{"compound": "Hf5CoRu4", "space_group": "No. 123", "method": "r2SCAN", "d ln μ/d ln V of the magnetic moment μ": 1.87, "modulus of hydrostatic compression [GPa]": 195}
{"compound": "TbMn4Al8", "space_group": "I4/mmm", "method": "r2SCAN", "remark": "4f moments left out", "d ln μ/d ln V of the magnetic moment μ": 1.43, "modulus of hydrostatic compression [GPa]": 95.8}
{"compound": "PtCr2O6", "space_group": "No. 58", "method": "r2SCAN+U", "d ln μ/d ln V of the magnetic moment μ": 0.60, "modulus of hydrostatic compression [GPa]": 154}
{"compound": "Sc2CoRu3", "space_group": "R-3m", "method": "r2SCAN", "d ln μ/d ln V of the magnetic moment μ": 2.02, "modulus of hydrostatic compression [GPa]": 182}
{"compound": "CoRu4Ir", "space_group": "No. 38", "method": "r2SCAN", "d ln μ/d ln V of the magnetic moment μ": 2.47, "modulus of hydrostatic compression [GPa]": 314}
{"compound": "CoAu5", "space_group": "No. 123", "method": "r2SCAN", "d ln μ/d ln V of the magnetic moment μ": 0.51, "modulus of hydrostatic compression [GPa]": 151}
{"compound": "FeCoNiIr", "space_group": "No. 47", "method": "r2SCAN", "d ln μ/d ln V of the magnetic moment μ": 0.90, "modulus of hydrostatic compression [GPa]": 218}
{"compound": "discandium carbide", "space_group": "No. 166", "method": "r2SCAN", "d ln μ/d ln V of the magnetic moment μ": 4.72, "modulus of hydrostatic compression [GPa]": 82.1}
{"compound": "Sr3Ca2Bi3", "space_group": "No. 193", "method": "r2SCAN+rVV10", "d ln μ/d ln V of the magnetic moment μ": -0.15, "modulus of hydrostatic compression [GPa]": 32.5}
{"compound": "V4MnRu3", "space_group": "No. 123", "method": "r2SCAN", "d ln μ/d ln V of the magnetic moment μ": 3.80, "modulus of hydrostatic compression [GPa]": 184}
{"compound": "BaGdO2", "space_group": "No. 166", "method": "r2SCAN", "d ln μ/d ln V of the magnetic moment μ": 0.12, "modulus of hydrostatic compression [GPa]": 104}
{"compound": "Co2RuZnC", "space_group": "No. 123", "method": "r2SCAN", "d ln μ/d ln V of the magnetic moment μ": 1.81, "modulus of hydrostatic compression [GPa]": 213}
{"compound": "TiVGeC", "space_group": "No. 186", "method": "r2SCAN", "d ln μ/d ln V of the magnetic moment μ": 3.30, "modulus of hydrostatic compression [GPa]": 178}
{"compound": "Sr6Ca2La", "space_group": "P-1", "method": "r2SCAN", "d ln μ/d ln V of the magnetic moment μ": -0.51, "modulus of hydrostatic compression [GPa]": 14.1}
{"compound": "Ta5Mo4Fe", "space_group": "No. 123", "method": "r2SCAN", "d ln μ/d ln V of the magnetic moment μ": 3.18, "modulus of hydrostatic compression [GPa]": 232}
{"compound": "Co8Si", "space_group": "I4/mmm", "method": "r2SCAN", "d ln μ/d ln V of the magnetic moment μ": 0.53, "modulus of hydrostatic compression [GPa]": 196}